Computed values

Mg2 O4 Si1(001) surface (Fddd) (10.8 Å film) was studied in HSE, where its calculated band gap equals 5.1 eV. In experiments on bulk Mg2 O4 Si1 (forsterite, Pnma), the band gap is 7.8 eV.
HfCu2Si2 (I4/mmm) was studied in DFT-LDA, where its calculated band gap equals 0.0 eV.
Within vdW-DF3-opt2, a film with its surfaces parallel to the (11-20) planes of As1 Au1 Ca1 (about 11 Å thick (on the ordered crystal's own axes)) is found to have a calculated band gap of 0.0 eV.
Ag3 Au2 (Fdd2) was studied in r²SCAN, where its calculated band gap equals 0.0 eV.
Within HSE12, Sc5Pd4Au (P4/mmm) is found to have a calculated band gap of 0.0 eV.
P2 Ti2 W1 (P4/mbm) was studied in r²SCAN, where its calculated band gap equals 0.0 eV.
As1 Bi1 Hf4 P2(11-20) surface (P-6m2) (9.3 Å film) was studied in HISS, where its calculated band gap equals 0.0 eV.
Within HSE, Ga1 La1 Pd2(11-20) surface (P63/mmc) (11.0 Å film) is found to have a calculated band gap of 0.0 eV.
Al2 Hf6 N1(111) surface (Fm-3m) (20.1 Å film) was studied in r2SCAN+SOC, where its calculated band gap equals 0.0 eV.
Co1 Zn1 Zr1 (P21/m) was studied in MS-PBEl, where its calculated band gap equals 0.0 eV.
Ga6 S1 Se3 Te2 (Cm) was studied in HSE06+D3(BJ), where its calculated band gap equals 2.0 eV.
Within HSE, Al1 Mg1 Y4 Zn2(10-10) surface (R-3m) (5.9 Å film) is found to have a calculated band gap of 0.0 eV.
Within HSE, a (110) film of Ca2Sn2AsP (about 12 Å thick, with Sr for the outermost Ca) is found to have a calculated band gap of 0.0 eV.
Within HSE, As1 Cd1 K1(100) surface (P4/nmm) (6.8 Å film) is found to have a calculated band gap of 0.8 eV.
Cr1 Mg6 N8 W1 (Cm) was studied in mTASK, where its calculated band gap equals 2.2 eV.
Within HSE, Hf7Zr3 (Immm) is found to have a calculated band gap of 0.0 eV.
Within HISS+SOC, Cd1 S3 Te2 Zn4 (Imm2) is found to have a calculated band gap of 1.9 eV.
Co2 Ir3(10-11) surface (R-3m) (6.9 Å film) was studied in PBEsol+DMFT, where its calculated band gap equals 0.0 eV.
Within HSE, the (101) surface of Hf4FePt (P4/mcc) (4.2 Å film) is found to have a calculated band gap of 0.0 eV.
A film with its surfaces parallel to the (001) planes of Ga2 N1 Y4 (about 15 Å thick (on the ordered crystal's own axes)) was studied in HSE, where its calculated band gap equals 0.0 eV.
Br2 Cl4 Ti3 (P1) was studied in TASK, where its calculated band gap equals 1.0 eV.
Al3 As1 In1 P3 (Cm) was studied in N12-SX, where its calculated band gap equals 2.3 eV.
Ba1 O3 Sn2(110) surface (C2/c) (5.0 Å film) was studied in HSE, where its calculated band gap equals 2.5 eV.
The (11-20) surface of Cs2Y2S3Te (P3m1) (4.1 Å film) was studied in r2SCAN+D3(BJ), where its calculated band gap equals 2.8 eV.